Simulation summary

Task: estimate the transition-state theory on rev-vdW-DF2//r²SCAN+rVV10 (no better than guessing on published processes) result for the initial uptake of MoO2Cl2 after the inhibitor aniline (100 Pa; a layer with a one-molecule gap in each cell wherever it stays) on bare Mo(110) versus 4H-SiC(0001), with one H on each top Si atom (precursor at 10 Pa) (remark: this method missed its lab check on sticking probabilities; first steps on ideal surfaces, not a film's selectivity; the limits are for a further step that takes 1 s or no time; this approach missed its lab check on selectivity; uptake on Mo(110) may be too high).
Answer: lower limit of log10 of the uptake rate on Mo(110) over that on H-terminated SiC (400 °C) 11.6, lower limit of log10 of the uptake rate on Mo(110) over that on H-terminated SiC (550 °C) 10.3, upper limit of log10 of the uptake rate on Mo(110) over that on H-terminated SiC (400 °C) 13.5 and upper limit of log10 of the uptake rate on Mo(110) over that on H-terminated SiC (550 °C) 14.1